Ca<sub>4</sub>ZrO<sub>6</sub> (#167)
functional: r2SCAN
formation energy per atom: -3.25 eV atom⁻¹

Sc<sub>4</sub>SbS<sub>3</sub> (#194), (10-12) slab
functional: r²SCAN+rVV10
work function: 3.69 eV